Calculated properties

[HSE06@PBE] O2 Te1, slab cut parallel to the (001) plane, about 9 Å thick: electron affinity χ = 2.5 eV
[GGA-PBEsol] Cl1 Y1, Te dopant on a Cl site (Te_Cl) in a sheet, 1 in 18: a-axis length = 3.700 Å, distance between the outermost atomic planes = 6.787 Å, ⟨d⟩ from the doped site to its 3 NNs = 2.951 Å, change in the in-plane area per atom = 2.171 %
[MACE-MPA-0+D3(BJ) (machine-learned potential)] Mo1 S5 Se1 W2 in Cm, 2D form, 2 layers: cleavage energy Ecl = 0.5 J/m^2
[rVV10] brucite H2MgO2 in P-3m1, sheet, 2 layers: electron affinity χ = 1.2 eV